Calculated properties

Task: estimate the HSE06 on r2SCAN geometries result for an O atom (bonded to 2 In and 2 Ga; 2.86 Å from the defect) at an O vacancy holding two H (charge +2; as one H on metal and a hydroxyl; the missing O was bonded to 2 In and 1 Zn; nearest metals In at 2.1 Å, In at 2.1 Å, Zn at 2.6 Å, Zn at 3.6 Å and Zn at 3.6 Å) in a-InGaZnO4 (low density, 5.53 g/cc) (remark: such values missed their lab check; a learned potential made the glass; the sign means little, as η is near 1).
Answer: ¹⁷O quadrupole coupling constant (C_Q) -2.54 MHz

Task: estimate the r2SCAN with semicore states result for an O atom (bonded to 1 In, 1 Ga and 2 Zn at 1.88 to 2.22 Å) in amorphous In-Ga-Zn-O (In:Ga:Zn = 4:1:1) (pristine structure from quench run 4) (remark: such values missed their lab check; a learned potential made the glass).
Answer: ¹⁷O quadrupole coupling constant (C_Q) -3.33 MHz

Task: estimate the LAK on r2SCAN geometries result for an O atom (bonded to 2 In and 2 Zn at 1.97 to 2.21 Å) in amorphous In-Ga-Zn oxide (In:Ga:Zn = 1:2:1) (defect-free, quenched sample 4) (remark: such values missed their lab check; a learned potential made the glass).
Answer: ¹⁷O quadrupole coupling constant (C_Q) 2.78 MHz

Task: estimate the LAK on r2SCAN geometries result for an O atom (bonded to 2 In and 1 Ga; 3.95 Å from the defect) at an O vacancy holding two H (charge +2; as one H on metal and a hydroxyl; the missing O was bonded to 3 In and 1 Ga; nearest metals Ga at 1.7 Å, In at 2.3 Å, In at 2.6 Å, In at 2.9 Å and In at 3.3 Å) in amorphous In-Ga-Zn oxide (In:Ga:Zn = 3:1:1) (remark: such values missed their lab check; a learned potential made the glass).
Answer: ¹⁷O quadrupole coupling constant (C_Q) 4.84 MHz